| crystal | case | theory | remark | result |
|---|---|---|---|---|
| an N dangling bond (backed by two Si) with Se in place of the N near the interface of Si3N4 on the polar faces of Al0.25Ga0.75N | 3.3 Å into the amorphous Si3N4 from interface 1, the metal face, (0001), of Al0.25Ga0.75N against Si3N4 | hybrid DFT (HSE06) | one site in one model; a metastable level; the glass itself may hold the carrier; the carrier is trapped on other atoms nearby; this method missed its lab check | thermodynamic charge transition level ε(+1/0) referenced to the Al0.25Ga0.75N valence band maximum 0.92 eV |
| near-interface interstitial O atom in the Al2O3-on-Al0.25Ga0.75N(0001) stack | 0.5 Å into the Al0.25Ga0.75N from interface 1, the Ga face, (0001), of Al0.25Ga0.75N against Al2O3, bonded to 1 Al + 3 Ga at charge +2, bonded to 1 Al + 2 Ga at charge -2 | DFT (r2SCAN) | one site in one model; a metastable level in HSE06; includes a wider rearrangement of the stack; its depth differs with its charge; the same calculation in HSE06 missed its lab check | thermodynamic charge transition level ε(0/-1) referenced to the Al0.25Ga0.75N valence band maximum 2.45 eV |
| interstitial H near the SiO2/Al0.25Ga0.75N interfaces on both polar faces | N-face (000-1) Al0.25Ga0.75N/SiO2 interface 2, 2.6 Å on the Al0.25Ga0.75N side, bonded to 1 N in charge state +1, to 3 Al in charge state -1 | hybrid DFT (HSE06) | one site in one model; a metastable level; the H stays a proton, with its electrons on the stack's own atoms; its depth differs with its charge; this method missed its lab check | thermodynamic charge transition level ε(0/-1) referenced to the Al0.25Ga0.75N valence band maximum 2.42 eV; depth of the (0/-1) level below the Al0.25Ga0.75N conduction band minimum 1.30 eV; ε(0/-1) − E_VBM, a-SiO2 3.33 eV; separation between the amorphous SiO2 conduction-band edge and the 0/-1 trap level, E_C − E_t 4.15 eV |